First-principles data

S2O3Cl3 (No. 1) by r²SCAN+D4 -> theoretical density 2.04 g/cc
CsSrOsO4 (No. 129) by r2SCAN -> theoretical density 7.12 g/cc, cohesive energy 5.05 eV per atom
RbAg2As (No. 141) by r²SCAN+rVV10 -> theoretical density 4.85 g/cc, energy relative to competing phases 182 meV per atom, cohesive energy 2.68 eV per atom
In(OH)3·H2O (No. 7) by r²SCAN+rVV10 -> theoretical density 3.95 g/cc, energy relative to competing phases 26 meV per atom, cohesive energy 3.85 eV per atom
LiMg2In (No. 225) by r2SCAN -> theoretical density 3.43 g/cc, cohesive energy 2.05 eV per atom, D(E_F) 0.268 per eV per atom
Ba2BiInTe5 (No. 36) by r²SCAN+rVV10 -> theoretical density 6.20 g/cc, energy relative to competing phases -23 meV per atom, cohesive energy 3.64 eV per atom
Ti2RhIr (No. 139) by PBE -> theoretical density 10.79 g/cc, energy relative to competing phases -13 meV per atom, cohesive energy 6.71 eV per atom, D(E_F) 1.23 per eV per atom
Sr2Ru3O10 (No. 12) by PBE -> theoretical density 5.14 g/cc, energy relative to competing phases 43 meV per atom, cohesive energy 5.14 eV per atom
YTa2B3 (No. 63), nonmagnetic calculation by PBE -> theoretical density 9.82 g/cc, cohesive energy 7.22 eV per atom, D(E_F) 0.38 per eV per atom
CsKPa2Se6 (No. 187) by r²SCAN+rVV10 -> theoretical density 5.32 g/cc, energy relative to competing phases 77 meV per atom, cohesive energy 4.69 eV per atom
CsAg2InSb2 (No. 164) by r²SCAN+rVV10 -> theoretical density 6.61 g/cc, energy relative to competing phases 170 meV per atom, cohesive energy 2.70 eV per atom, D(E_F) 0.45 per eV per atom
HgCl2 (No. 62) by rev-vdW-DF2 -> theoretical density 5.47 g/cc, energy relative to competing phases -84 meV per atom; vs experiment: density 5.44 g/cm³
BiInSe3 (No. 160) by vdW-DF3-opt2 -> theoretical density 6.89 g/cc, energy relative to competing phases -2 meV per atom
HBO2 (No. 33) by r2SCAN -> theoretical density 2.69 g/cc, cohesive energy 5.45 eV per atom; vs experiment: HBO2 (phase not stated): density 1.79 g/cm³
Na4SiS4 (P-43m) by PBE -> theoretical density 2.07 g/cc, cohesive energy 3.33 eV per atom
Cs2BaS2 (Ibam) by r2SCAN -> theoretical density 3.48 g/cc, energy relative to competing phases 118 meV per atom, cohesive energy 3.45 eV per atom